Simulation summary

A sheet of HfTaTi2Se8 in Cm (2 layers) was studied in r2SCAN+SOC, where its N(E) within ~0.2 eV of EF equals 0.390 states/eV per atom.
Within PBEsol, the (110) surface of AuCuSi in F-43m (10.1 Å film) (remark: doubtful) is found to have a N(E) within ~0.2 eV of EF of 0.397 states/eV per atom.
Within HSE06, the (100) surface plane of TaCo4Al3 in I4/mmm (6.1 Å film) is found to have a N(E) within ~0.2 eV of EF of 0.291 states/eV per atom, a spin polarization near the Fermi level of 18.93 % and a largest on-site spin moment of 1.512 μB.
Within r²SCAN, the (110) surface plane of Ti3Rh2Pd in P4/mmm (4.1 Å film) is found to have a N(E) within ~0.2 eV of EF of 1.108 states/eV per atom.